{"formula": "clean Ru(0001)", "case": "reaction Al(iBu)3 → Al(iBu)2* + iBu* (Al(iBu)3 = triisobutylaluminium) at a full inhibitor layer of (dimethylamino)trimethylsilane (bound by SiMe3(NMe2) → SiC5H14N* + ½ H2; 1.9 per nm²), less one molecule per cell,, 1.57 nm² cell", "xc": "optB88-vdW//r2SCAN+rVV10", "remark": "not checked against measurements; from a constrained structure, not a true saddle", "transition-state energy (relative to the separated reactants) [eV]": -2.29}
{"formula": "bare W(110)", "case": "reaction HfCl4 → HfCl3* + Cl* at a full inhibitor layer of (3-aminopropyl)triethoxysilane (bound by APTES → SiC7H18NO2* + C2H5O*; 1.3 per nm²), less one molecule per cell,, 1.48 nm² cell", "xc": "r2SCAN+rVV10", "remark": "not checked against measurements", "transition-state energy (relative to the separated reactants) [eV]": -3.12, "activation barrier (from the adsorbed state) [eV]": 0.17, "shift of the transition-state energy by the inhibitor (inhibited less uninhibited surface, each at its best site) [eV]": -0.10, "reaction energy (from the separated reactants to the adsorbed products) [eV]": -3.21}
{"formula": "clean (100)-oriented TiN surface", "case": "reaction [C6H6N]* + TiI4 → I* + [C6H6N]TiI3* at a full inhibitor layer of aniline (bound by aniline → C6H6N* + ½ H2; 4.5 per nm²), less one molecule per cell,, 1.78 nm² cell", "xc": "rev-vdW-DF2//r2SCAN+rVV10", "remark": "not checked against measurements", "transition-state energy (relative to the separated reactants) [eV]": 0.36}
{"formula": "amorphous SiO2 with 4.1 OH per nm²", "case": "reaction O-H* + SiH2I2 → O-SiHI2* + H2 at a full inhibitor layer of (dimethylamino)trimethylsilane (bound by SiMe3(NMe2) + H* → SiC3H9* + C2H7N; 2.8 per nm²), less one molecule per cell,, 1.45 nm² cell", "xc": "ωB97M-V//r2SCAN+rVV10", "remark": "not checked against measurements; a higher saddle may lie on the way; an unconfirmed saddle; one patch of a glass that a learned potential made; the slab has a lower form", "transition-state energy (relative to the separated reactants) [eV]": 1.27, "activation barrier (from the adsorbed state) [eV]": 1.87, "shift of the transition-state energy by the inhibitor (inhibited less uninhibited surface, each at its best site) [eV]": 0.44}
{"formula": "a-MoO₃ with 4.1 OH/nm² (Mo native oxide model)", "case": "reaction Ru(EtCp)2 → C14H17Ru* + H* (by C-H scission; Ru(EtCp)2 = bis(ethylcyclopentadienyl)ruthenium) at a full inhibitor layer of bis(dimethylamino)dimethylsilane (bound by SiMe2(NMe2)2 + H* → SiC4H12N* + C2H7N; 2.0 per nm²), less one molecule per cell,, 1.46 nm² cell", "xc": "HSE06-D3(BJ)//r2SCAN+rVV10", "remark": "not checked against measurements; from a constrained structure, not a true saddle; one patch of a glass that a learned potential made", "transition-state energy (relative to the separated reactants) [eV]": 0.11, "shift of the transition-state energy by the inhibitor (inhibited less uninhibited surface, each at its best site) [eV]": 0.11}
{"formula": "clean Co(0001)", "case": "reaction CoCp(CO)2 → Co(CO)2* + C5H5* (CoCp(CO)2 = dicarbonyl(cyclopentadienyl)cobalt) at a full inhibitor layer of (dimethylamino)trimethylsilane (bound by SiMe3(NMe2) → SiC5H14N* + ½ H2; 2.0 per nm²), less one molecule per cell,, 1.47 nm² cell", "xc": "rev-vdW-DF2//r2SCAN+rVV10", "remark": "not checked against measurements; from a constrained structure, not a true saddle; other bonds change too", "transition-state energy (relative to the separated reactants) [eV]": -1.56, "activation barrier (from the adsorbed state) [eV]": 1.15, "shift of the transition-state energy by the inhibitor (inhibited less uninhibited surface, each at its best site) [eV]": 0.68}
{"formula": "clean Mo(110)", "case": "reaction Mo(CO)6 → Mo(CO)5* + CO* at a full inhibitor layer of N,N-dimethylaniline (bound by PhNMe2 → C8H10N* + ½ H2; 2.0 per nm²), 1.54 nm² cell", "xc": "optB88-vdW//r2SCAN+rVV10", "remark": "not checked against measurements; from a constrained structure, not a true saddle", "transition-state energy (relative to the separated reactants) [eV]": -0.02, "activation barrier (from the adsorbed state) [eV]": 0.69, "shift of the transition-state energy by the inhibitor (inhibited less uninhibited surface, each at its best site) [eV]": 4.30}
{"formula": "clean Cu(111)", "case": "reaction [C7H5O2]* + HfCl4 → Cl* + [C7H5O2]HfCl3* at a full inhibitor layer of benzoic acid (bound by PhCOOH → C7H5O2* + ½ H2; 5.4 per nm²), 1.48 nm² cell", "xc": "r2SCAN+rVV10", "remark": "not checked against measurements; an inhibitor lifts off the surface, over an unknown barrier; from a constrained structure, not a true saddle; includes a rearrangement of the surface; the top may be a constrained point on the way into the layer", "transition-state energy (relative to the separated reactants) [eV]": 1.35}
{"formula": "NH₂/H-terminated Si(100)-(2×1) (one of each per dimer, all NH₂ on the same side of the dimer row)", "case": "reaction N-H* + MoCl5 → N-MoCl4* + HCl, 1.18 nm² cell", "xc": "optB88-vdW//r2SCAN+rVV10", "remark": "r2SCAN+rVV10 missed its lab check on barriers; a higher saddle may lie on the way; the saddle covers only part of the step; the saddle may be that of another motion", "transition-state energy (relative to the separated reactants) [eV]": -1.27}
{"formula": "β-Si3N4(0001) with 6.0 OH and 6.0 NH per nm², carrying the product of O-H* + Ru(EtCp)(dmpd) → O-Ru(EtCp)* + Hdmpd", "case": "reaction Ru(EtCp)* + H2 → RuH(EtCp)* + H* (with that H on an atom that held the fragment), 1.50 nm² cell", "xc": "HSE06-D3(BJ)//r2SCAN+rVV10", "remark": "not checked against measurements; the reference surface relaxed to a lower form; the slab has a lower form", "transition-state energy (relative to the separated reactants) [eV]": 0.71, "reaction energy (from the separated reactants to the adsorbed products) [eV]": -0.03}
{"formula": "La₂O₃(0001) (hexagonal, hydroxylated, 10.0 OH/nm²)", "case": "reaction MoO2Cl2 → MoO2Cl* + Cl* at a full inhibitor layer of butanethiol (bound by BuSH + OH* → C4H9S* + H2O; 5.8 per nm²), 1.20 nm² cell", "xc": "r2SCAN+rVV10", "remark": "not checked against measurements; from a constrained structure, not a true saddle; the slab has a lower form; the surface has many forms, and lower ones may exist", "transition-state energy (relative to the separated reactants) [eV]": 1.09, "activation barrier (from the adsorbed state) [eV]": 1.41, "shift of the transition-state energy by the inhibitor (inhibited less uninhibited surface, each at its best site) [eV]": 4.14}
{"formula": "amorphous HfO2 with 6.7 OH per nm²", "case": "reaction HfCl4 → HfCl3* + Cl* at a full inhibitor layer of 1,2-ethanedithiol (bound by ethanedithiol + OH* → C2H5S2* + H2O; 3.3 per nm²), 1.19 nm² cell", "xc": "rev-vdW-DF2//r2SCAN+rVV10", "remark": "not checked against measurements; one patch of a glass that a learned potential made", "transition-state energy (relative to the separated reactants) [eV]": 0.01, "activation barrier (from the adsorbed state) [eV]": 1.00, "shift of the transition-state energy by the inhibitor (inhibited less uninhibited surface, each at its best site) [eV]": 1.77, "reaction energy (from the separated reactants to the adsorbed products) [eV]": -0.38}